[r2SCAN] BaSrY4O8 (Pmc21): hole polaron coupling constant (Froehlich alpha) = 5.20, polaron binding energy Ep (holes) = 352 meV
[r2SCAN] Mg2InTaO6 (R3): hole polaron coupling constant (Froehlich alpha) = 4.20, polaron binding energy Ep (holes) = 348 meV, polaronic hole mass = 7.6 mₑ
[r²SCAN+rVV10 and r²SCAN] DyCo(CN)6·4H2O (Cmcm): hole polaron coupling constant (Froehlich alpha) = 6.17
[r2SCAN] BaLa₂(Te₃O₈)(TeO₃)₂ (C2/c, monoclinic): hole polaron coupling constant (Froehlich alpha) = 6.16